First-principles data

r²SCAN+rVV10 predicts that CaCrC (P4/nmm, tetragonal) has an electrons per atom (filled shells, Cr 3d) of 5.1, a band centre from the Fermi level (filled shells, Cr 3d) of -2.76 eV, an electrons per atom (filled shells, C 2p) of 3.6 and a band centre from the Fermi level (filled shells, C 2p) of -3.43 eV. DFT (r2SCAN) predicts that Zr4Cu3Zn (P4/mmm, tetragonal) has a plasma frequency of 3.15 eV, a rms Fermi velocity of 3.52 ×10⁵ m/s, a resistivity times mean free path of 19.1 ×10⁻¹⁶ Ω m², a lowest plasma frequency of 3.10 eV, a highest plasma frequency of 3.23 eV and a resistivity times mean free path along best axis of 18.2 ×10⁻¹⁶ Ω m².